DFT results

With r2SCAN, we obtain for N_O (next to 4 Mg and 2 Zn) in Mg5ZnO6 (C2/m, monoclinic) (1/12 substitution) an energy of substitution of 5.54 eV.

Calculations on Ga_Co in RuCo2NiSi8 (P4/mmm, tetragonal) (1/4 substitution) with PBEsol yield an energy of substitution of 2.37 eV.

Calculations on Ga_Si (4-fold site) in CoNiSi4 (R-3m, rhombohedral) (1/16 substitution) with PET-OMAD-S (machine-learned potential) yield an energy of substitution of 0.30 eV.

With PET-OMat-S (machine-learned potential), we obtain for Cl_Se (site 6 of 6) in ordered Sn0.125Ge0.875Se (Cm, monoclinic) (1/16 substitution) (remark: doubtful: it includes the strain energy of another functional's geometry) an energy of substitution of -0.30 eV.

Calculations on Ga_Al in wurtzite AlN (P6_3mc, hexagonal) (1/24 substitution) with LDA yield an energy of substitution of 1.90 eV.

Calculations on Se_P in BaAl2P2 (P6_3/mmc, hexagonal) (1/12 substitution) with LDA (remark: doubtful: it includes the strain energy of another functional's geometry) yield an energy of substitution of -0.52 eV.

Calculations on Mn_Ti in TiAl3 (C2/m, monoclinic) (1/6 substitution) with PBEsol yield an energy of substitution of 0.54 eV.

Calculations on Se_S in rock salt SrS (Fm-3m, cubic) (1/27 substitution) with AM05 (remark: doubtful: it includes the strain energy of another functional's geometry) yield an energy of substitution of 0.18 eV.

Calculations on In_Fe in Co3NiFe8 (Pm-3m, cubic) (1/16 substitution) with r2SCAN (remark: doubtful: it includes the strain energy of another functional's geometry) yield an energy of substitution of 0.07 eV.

Calculations on Fe substituting for Al (site 3 of 3) in InAlPSb (P1) (1 in 6) with SevenNet-l3i5 (machine-learned potential) yield an energy of substitution of 1.56 eV.

Calculations on S substituting for As (site 2 of 2) in Ga2SbAs (Pmm2) (1 in 6) with PBE yield an energy of substitution of 0.18 eV.

Calculations on Fe_Sn in pyrite-type SnO2 (Pa-3, cubic) (1/8 substitution) with PBE (remark: doubtful) yield an energy of substitution of 2.36 eV.

With PBE+D3(BJ), we obtain for S substituting for Se (site 1 of 3) in Hf2Se3Te (P3m1) (1 in 12) an energy of substitution of -0.44 eV.

With MACE-MPA-0 (machine-learned potential), we obtain for P_C in Nb2SC MAX phase (1/8 substitution) an energy of substitution of 0.18 eV.

With AM05, we obtain for Sb substituting for Ge (site 3 of 5) in SiGe5N8 (Pm) (1 in 10) (remark: doubtful: it includes the strain energy of another functional's geometry) an energy of substitution of 3.73 eV.

Calculations on As substituting for Te (next to 3 W) in WMoTe4 (P-6m2) (1 in 16) with rVV10 yield an energy of substitution of 0.53 eV.

Calculations on Pb substituting for Ge (site 1 of 2) in SiGe (P63mc) (1 in 16) with MACE-MPA-0 (machine-learned potential) yield an energy of substitution of 1.18 eV.

Calculations on N_Si (next to 1 C) in Si7C (P-43m, cubic) (1/28 substitution) with PBEsol yield an energy of substitution of -1.15 eV.

Calculations on Zn_Al in CaAl2Si2 (P-3m1, trigonal) (1/12 substitution) with PBE yield an energy of substitution of 0.38 eV.

Calculations on Al_Mg in ordered Mg0.5Zn0.5O (P-4m2, tetragonal) (1/8 substitution) with PBE (remark: doubtful) yield an energy of substitution of -0.23 eV.

Calculations on Si_P (site 1 of 2) in NbP (Imm2, orthorhombic) (1-in-18 doping, with +0.75% equibiaxial strain parallel to (100)) with PET-OMat-S (machine-learned potential) yield an energy of substitution of 1.58 eV.

Calculations on Ag_Si (site 2 of 2) in ordered Ge0.25Si0.75O2 (Immm, orthorhombic) (1/9 substitution) with PBE (remark: doubtful) yield an energy of substitution of 10.06 eV.

With PET-OMAD-S (machine-learned potential), we obtain for P_S in a sheet of TaSSe (1/12 substitution) an energy of substitution of 1.47 eV.

Calculations on S_P (site 3 of 5) in In2GaAl2P5 (Cm, monoclinic) (1/15 substitution) with MACE-MPA-0 (machine-learned potential) yield an energy of substitution of -0.29 eV.